Simulation summary

When neutral Vac_W (site 1 of 7) in intermetallic Ta3W13 in Amm2, No. 38 (32-atom simulation cell) is calculated with DFT-HSE06, the density of states within about 0.4 eV of the Fermi level is 0.400 states/eV per atom.
When La6SnO12 in R-3 is calculated with DFT-PBEsol, the lattice constant a is 10.35 Å and the lattice constant c is 9.796 Å.
When Ti3InN (titanium indium nitride) in C2/m, No. 12 is calculated with PET-OMAD-S (machine-learned potential), the bulk modulus is 129 GPa.
We ran DFT-PBEsol on La2AsSe in C2/c, No. 15 and found that its formation energy is -1.83 eV/atom.
When neutral H_i in Ga4P3As in Cc, No. 9 (pure-element reservoirs, 32-atom supercell) is calculated with DFT-PBEsol, the formation energy is 1.77 eV.
We ran TPSS on Mg2HfTiO6 in R3 (remark: doubtful) and found that its electron effective mass is 4.82 m_e.
When Pb_Ge in Sr2Pt3Al4Ge (strontium platinum aluminum germanide) in P-4m2, No. 115 (1 of 4 replaced) is calculated with MS-PBEl (remark: doubtful: it includes the strain energy of another functional's geometry), the substitution energy is 0.80 eV.
When neutral Vac_Ba (3-fold site) in Ba2Mg2Sb2O in P6_3/mmc, No. 194 (pure-element reservoirs, 42-atom supercell) is calculated with MACE-MPA-0 (machine-learned potential), the formation energy is 3.24 eV.